Simulation summary

| crystal | theory | remark | energy of oxygen in the adsorbed state [eV] |
|---|---|---|---|
| Pt/Ru(0001) under −2% strain at 330 °C and 10000 Pa | RPBE | counted from water less hydrogen | 2.40 |
| Os(0001) surface under +1% strain at 25 °C and 10 Pa | Our DFT code (PBE) | counted from water less hydrogen | -0.13 |
| Cu(111) surface under −1% strain at 165 °C and 100 Pa | RPBE | counted from water less hydrogen | 1.10 |
| Pt/Ir(111), 300 °C, 10000 Pa | RPBE | counted from water less hydrogen | 2.00 |
| Rh3Pt/Ru(0001) at −2% strain, 250 °C, 1000 Pa | VASP (RPBE) | counted from water less hydrogen | 0.97 |